## monoclinic InGa2TeSe2 [Cm, monoclinic], two-dimensional crystal, 2 ML
vdW-DF-cx results
remark: doubtful
E_vac − E_CBM: 3.93 eV

## AgAlSe2 [R-3m], (11-20) surface, 3.7 Å film
hybrid DFT (HSE06) results
E_vac − E_CBM: 3.37 eV

## CdSnO3 [P21/m], (010) surface, 11.4 Å film
SG4 results
E_vac − E_CBM: 4.76 eV

## rhombohedral AgBr3 (11-20) [R-3m, rhombohedral], 6.3-Å-thick slab
SCAN results
E_vac − E_CBM: 5.50 eV